According to PBEsol ΔSCF on r2SCAN geometries, N on O's site next to Si on Al's site in rhombohedral LaAlO3 [R-3c] (charge 0, atom: Al with 5 O at 1.91 to 1.94 Å and 1 N at 1.95 Å, 2.0 Å from the defect) (remark: such values missed their lab check, which had only other elements) has a change in aluminum 2p binding energy from its perfect-crystal value of -0.22 eV.
At the HSE06 ΔSCF level, an Al atom (bonded to 5 O at 1.71 to 2.10 Å; 3.3 Å from the defect's centre; 0.9 Å into the amorphous Al2O3 from the interface) at an O vacancy with added F (charge +1; 0.1 Å into the amorphous Al2O3 from the interface) in a stack of amorphous HfO2 on amorphous Al2O3 (remark: atoms' shifts narrowly missed their lab check; one small model of the interface; includes a wider rearrangement of the stack; atoms move off their sites; the frozen core made Al's shifts 12% off in test molecules) shows a XPS binding-energy shift of Al 2p from the same atom's defect-free value of 0.06 eV.
According to r2SCAN ΔSCF, the complex formed by an Al-on-Ga substitution and a Mg-on-Ga substitution in monoclinic Ga2O3 (charge -1, on the Ga site with 6 O at 1.94 to 2.08 Å, atom: Al with 6 O at 1.83 to 2.04 Å, part of the defect) (remark: such values missed their lab check, which had only other elements) has an Al 2p core-level shift with respect to Al_Ga in the 0 charge state of -0.52 eV, an initial-state term of ΔE_B(Al 2p) (reference: Al on the Ga site, defect charge 0) of -0.53 eV and a core-hole screening contribution to the Al 2p binding-energy shift with respect to substitutional Al_Ga with charge 0 of 0.01 eV.
At the PBEsol ΔSCF on r2SCAN geometries level, the complex formed by an O-on-N substitution and a Zr-on-Al substitution in w-AlN (charge -2, atom: Al with 1 O at 1.86 Å and 3 N at 1.93 to 1.97 Å, 1.9 Å from the defect) (remark: such values missed their lab check, which had only other elements) shows a change in aluminum 2p binding energy from its perfect-crystal value of -1.26 eV.
According to r2SCAN ΔSCF on HSE06 geometries, an Al atom (bonded to 4 O at 1.73 to 1.80 Å; 3.3 Å from the defect's centre; 2.2 Å into the amorphous Al2O3 from the interface) at an O vacancy (charge 0; 1.2 Å into the amorphous Al2O3 from the interface) in a stack of bilayer of a-Al2O3 on top of a-InGa3Zn2O8 (remark: atoms' shifts narrowly missed their lab check; one small model of the interface; includes a wider rearrangement of the stack; atoms move off their sites; the frozen core made Al's shifts 12% off in test molecules) has an Al 2p binding energy shift relative to the average inside the defect-free amorphous Al2O3 of -0.32 eV.
According to r2SCAN ΔSCF on HSE06 geometries, an Al atom (bonded to 4 O at 1.78 to 1.86 Å; 1.7 Å from the defect's centre; 3.0 Å into the amorphous Al2O3 from the interface) at an O vacancy (charge +2; 1.9 Å into the amorphous Al2O3 from the interface) in a stack of amorphous Al2O3 layer on beta-Ga2O3(-201) (remark: atoms' shifts narrowly missed their lab check; one small model of the interface; the glass has partly ordered; the frozen core made Al's shifts 12% off in test molecules) has a XPS binding-energy shift of Al 2p from the same atom's defect-free value of 1.04 eV.
According to r2SCAN ΔSCF, the complex formed by an Al-on-Hf substitution and a Nb-on-Hf substitution in monoclinic HfO2 (charge 0, atom: Al with 6 O at 1.85 to 2.07 Å, part of the defect) (remark: such values missed their lab check, which had only other elements) has an Al 2p core-level shift with respect to Al_Hf in the -1 charge state of 0.13 eV, an initial-state term of ΔE_B(Al 2p) (reference: Al on the Hf site, defect charge -1) of 0.14 eV and a core-hole screening contribution to the Al 2p binding-energy shift with respect to substitutional Al_Hf with charge -1 of -0.01 eV.
At the HSE06 ΔSCF on r2SCAN geometries level, the complex formed by an Al-on-Ti substitution and a Ga-on-Ti substitution in rutile TiO2 [P42/mnm, #136] (charge -2, atom: Al with 6 O at 1.89 to 1.95 Å, part of the defect) (remark: such values missed their lab check, which had only other elements) shows an Al 2p core-level shift with respect to Al_Ti in the -1 charge state of -0.06 eV.
At the PBEsol ΔSCF on HSE06 geometries level, an Al atom (bonded to 5 O at 1.83 to 2.03 Å; 1.8 Å from the defect's centre; 1.7 Å into the amorphous Al2O3 from the interface) at an O vacancy (charge +2; 0.1 Å into the amorphous Al2O3 from the interface) in a stack of amorphous ZrO2 on amorphous Al2O3 (remark: atoms' shifts narrowly missed their lab check; one small model of the interface; includes a wider rearrangement of the stack; atoms move off their sites; the defect has rebonded away from its first site; the frozen core made Al's shifts 12% off in test molecules) shows an Al 2p binding energy shift relative to the average inside the defect-free amorphous Al2O3 of 0.67 eV, an initial-state part of ΔE_B(Al 2p) w.r.t. the mean E_B of interior sites in amorphous Al2O3 with the defect absent of 0.90 eV and a total minus initial-state Al 2p BE shift, both measured from the mean line inside the amorphous Al2O3 with the defect absent of -0.23 eV.